First-principles data

| Crystal | Space group | System | Method | Remark | Result |
|---|---|---|---|---|---|
| BaSrOTe | P4/nmm | holes | HSE06 with spin–orbit coupling | - | thermopower at 600 K for a doping level of 1e+18 cm⁻³ 655 μV K⁻¹; thermopower at 600 K for a doping level of 1e+19 cm⁻³ 458 μV K⁻¹; thermopower at 600 K for a doping level of 1e+20 cm⁻³ 265 μV K⁻¹; thermopower at 600 K for a doping level of 1e+21 cm⁻³ 108 μV K⁻¹ |
| Sr3Rh8B6 | Fmmm | conduction electrons | r2SCAN with spin–orbit coupling | The undoped crystal's own electrons and holes change the coefficient by 10 μV/K or more up to 10²¹ per cm³ at 300 K, up to 10²¹ at 600 K and up to 10²¹ at 900 K, and the second set's often at heavier doping and lower temperature too. Those values, of which some even have their sign reversed, hang on the overlap, and on giving electrons and holes the same relaxation time. r2SCAN can close a real gap | thermopower at 600 K for a doping level of 1e+18 cm⁻³ 3 μV K⁻¹; thermopower at 600 K for a doping level of 1e+19 cm⁻³ 3 μV K⁻¹ |
| Ca2Sc2Si2O | I4/mmm | holes | HSE06 with spin–orbit coupling | - | thermopower at 600 K for a doping level of 1e+18 cm⁻³ 5 μV K⁻¹; thermopower at 600 K for a doping level of 1e+19 cm⁻³ 8 μV K⁻¹; thermopower at 600 K for a doping level of 1e+20 cm⁻³ 38 μV K⁻¹; thermopower at 600 K for a doping level of 1e+21 cm⁻³ 34 μV K⁻¹ |
| SrBi2O6 | P63/mcm | holes in the valence band | HSE06 with spin–orbit coupling | - | thermopower at 600 K for a doping level of 1e+18 cm⁻³ 737 μV K⁻¹; thermopower at 600 K for a doping level of 1e+19 cm⁻³ 539 μV K⁻¹; thermopower at 600 K for a doping level of 1e+20 cm⁻³ 343 μV K⁻¹; thermopower at 600 K for a doping level of 1e+21 cm⁻³ 162 μV K⁻¹ |
| Hf3Ir5B2 | P4/mbm | electrons | HSE06 with spin–orbit coupling | - | thermopower at 600 K for a doping level of 1e+18 cm⁻³ -1 μV K⁻¹; thermopower at 600 K for a doping level of 1e+19 cm⁻³ -1 μV K⁻¹; thermopower at 600 K for a doping level of 1e+20 cm⁻³ -1 μV K⁻¹; thermopower at 600 K for a doping level of 1e+21 cm⁻³ 0 μV K⁻¹ |
| Ge2Sb2Se5 | P-3m1 | conduction electrons | r2SCAN with spin–orbit coupling | The undoped crystal's own electrons and holes change the coefficient by 10 μV/K or more up to 10¹⁹ per cm³ at 600 K and up to 10¹⁹ at 900 K, and the second set's often at heavier doping and lower temperature too. Those values, of which some even have their sign reversed, hang on the gap, and on giving electrons and holes the same relaxation time. r2SCAN usually makes a gap too narrow. HSE06 gives these bands a gap of 0.38 eV | thermopower at 600 K for a doping level of 1e+21 cm⁻³ -84 μV K⁻¹ |
| 51R-SiC | R3m | holes | HSE06 with spin–orbit coupling | - | thermopower at 600 K for a doping level of 1e+18 cm⁻³ 687 μV K⁻¹; thermopower at 600 K for a doping level of 1e+19 cm⁻³ 488 μV K⁻¹; thermopower at 600 K for a doping level of 1e+20 cm⁻³ 292 μV K⁻¹; thermopower at 600 K for a doping level of 1e+21 cm⁻³ 118 μV K⁻¹ |
| shimazakiite-4O (calcium pyroborate) | - | holes in the valence band | HSE06 with spin–orbit coupling | The holes are so heavy that they may hop rather than move in bands, which the calculation assumes | thermopower at 600 K for a doping level of 1e+18 cm⁻³ 776 μV K⁻¹; thermopower at 600 K for a doping level of 1e+19 cm⁻³ 577 μV K⁻¹; thermopower at 600 K for a doping level of 1e+20 cm⁻³ 378 μV K⁻¹; thermopower at 600 K for a doping level of 1e+21 cm⁻³ 179 μV K⁻¹ |
| Ba5In4Te4S7 | Imm2 | conduction electrons | HSE06 with spin–orbit coupling | - | thermopower at 600 K for a doping level of 1e+18 cm⁻³ -420 μV K⁻¹; thermopower at 600 K for a doping level of 1e+19 cm⁻³ -231 μV K⁻¹; thermopower at 600 K for a doping level of 1e+20 cm⁻³ -105 μV K⁻¹ |
| Bi4SnTe7 | P-3m1 | electrons | HSE06 with spin–orbit coupling | - | thermopower at 600 K for a doping level of 1e+18 cm⁻³ 11 μV K⁻¹; thermopower at 600 K for a doping level of 1e+19 cm⁻³ -28 μV K⁻¹ |
| CsCu2Cl3 | Cmcm | holes | HSE06 with spin–orbit coupling | The holes are so heavy that they may hop rather than move in bands, which the calculation assumes | thermopower at 600 K for a doping level of 1e+18 cm⁻³ 831 μV K⁻¹; thermopower at 600 K for a doping level of 1e+19 cm⁻³ 632 μV K⁻¹; thermopower at 600 K for a doping level of 1e+20 cm⁻³ 435 μV K⁻¹; thermopower at 600 K for a doping level of 1e+21 cm⁻³ 242 μV K⁻¹ |
| WAl5 | P6322 | conduction electrons | HSE06 with spin–orbit coupling | - | thermopower at 600 K for a doping level of 1e+19 cm⁻³ 0 μV K⁻¹ |
| Cu2CdSiS4 | I-42m | holes in the valence band | HSE06 with spin–orbit coupling | - | thermopower at 600 K for a doping level of 1e+18 cm⁻³ 740 μV K⁻¹; thermopower at 600 K for a doping level of 1e+19 cm⁻³ 542 μV K⁻¹; thermopower at 600 K for a doping level of 1e+20 cm⁻³ 347 μV K⁻¹; thermopower at 600 K for a doping level of 1e+21 cm⁻³ 171 μV K⁻¹ |
| MgSb4Te7 | P-3m1 | electrons | r2SCAN with spin–orbit coupling | The undoped crystal's own electrons and holes change the coefficient by 10 μV/K or more up to 10¹⁸ per cm³ at 300 K, up to 10¹⁹ at 600 K and up to 10¹⁹ at 900 K, and the second set's often at heavier doping and lower temperature too. Those values hang on the gap, and on giving electrons and holes the same relaxation time. r2SCAN can close a real gap. HSE06 gives these bands a gap of 0.12 eV | thermopower at 600 K for a doping level of 1e+18 cm⁻³ -33 μV K⁻¹ |
| MgO (magnesia) | P63/mmc | conduction electrons | r2SCAN with spin–orbit coupling | - | thermopower at 600 K for a doping level of 1e+18 cm⁻³ -478 μV K⁻¹; thermopower at 600 K for a doping level of 1e+19 cm⁻³ -283 μV K⁻¹; thermopower at 600 K for a doping level of 1e+20 cm⁻³ -112 μV K⁻¹ |
| TaNiP2 | Pnma | holes in the valence band | r2SCAN with spin–orbit coupling | The undoped crystal's own electrons and holes change the coefficient by 10 μV/K or more up to 10²¹ per cm³ at 300 K, up to 10²¹ at 600 K and up to 10²¹ at 900 K, and the second set's often at heavier doping and lower temperature too. Those values hang on the overlap, and on giving electrons and holes the same relaxation time. r2SCAN can close a real gap | thermopower at 600 K for a doping level of 1e+18 cm⁻³ 8 μV K⁻¹; thermopower at 600 K for a doping level of 1e+19 cm⁻³ 8 μV K⁻¹; thermopower at 600 K for a doping level of 1e+20 cm⁻³ 8 μV K⁻¹; thermopower at 600 K for a doping level of 1e+21 cm⁻³ 7 μV K⁻¹ |
| Ba3ZnNb2O9 (barium zinc niobate) | P-3m1 | holes in the valence band | HSE06 with spin–orbit coupling | - | thermopower at 600 K for a doping level of 1e+18 cm⁻³ 811 μV K⁻¹; thermopower at 600 K for a doping level of 1e+19 cm⁻³ 612 μV K⁻¹; thermopower at 600 K for a doping level of 1e+20 cm⁻³ 414 μV K⁻¹; thermopower at 600 K for a doping level of 1e+21 cm⁻³ 221 μV K⁻¹ |
| KZn2(BO3)Br2 | R32 | holes in the valence band | HSE06 with spin–orbit coupling | - | thermopower at 600 K for a doping level of 1e+18 cm⁻³ 725 μV K⁻¹; thermopower at 600 K for a doping level of 1e+19 cm⁻³ 527 μV K⁻¹; thermopower at 600 K for a doping level of 1e+20 cm⁻³ 332 μV K⁻¹; thermopower at 600 K for a doping level of 1e+21 cm⁻³ 161 μV K⁻¹ |
| SiAs4Te7 | P-3m1 | holes in the valence band | r2SCAN with spin–orbit coupling | The undoped crystal's own electrons and holes change the coefficient by 10 μV/K or more up to 10¹⁹ per cm³ at 300 K, up to 10²⁰ at 600 K and up to 10²⁰ at 900 K, and the second set's often at heavier doping and lower temperature too. Those values, of which some even have their sign reversed, hang on the gap, and on giving electrons and holes the same relaxation time. r2SCAN usually makes a gap too narrow. HSE06 gives these bands a gap of 0.17 eV | thermopower at 600 K for a doping level of 1e+18 cm⁻³ 7 μV K⁻¹; thermopower at 600 K for a doping level of 1e+19 cm⁻³ 29 μV K⁻¹ |
| SrUO4 (strontium uranate) | R-3m | holes in the valence band | HSE06 with spin–orbit coupling | - | thermopower at 600 K for a doping level of 1e+18 cm⁻³ 810 μV K⁻¹; thermopower at 600 K for a doping level of 1e+19 cm⁻³ 612 μV K⁻¹; thermopower at 600 K for a doping level of 1e+20 cm⁻³ 414 μV K⁻¹; thermopower at 600 K for a doping level of 1e+21 cm⁻³ 215 μV K⁻¹ |
| alpha-lead(IV) oxide | - | holes in the valence band | HSE06 with spin–orbit coupling | - | thermopower at 600 K for a doping level of 1e+18 cm⁻³ -155 μV K⁻¹; thermopower at 600 K for a doping level of 1e+19 cm⁻³ -4 μV K⁻¹; thermopower at 600 K for a doping level of 1e+20 cm⁻³ 344 μV K⁻¹; thermopower at 600 K for a doping level of 1e+21 cm⁻³ 191 μV K⁻¹ |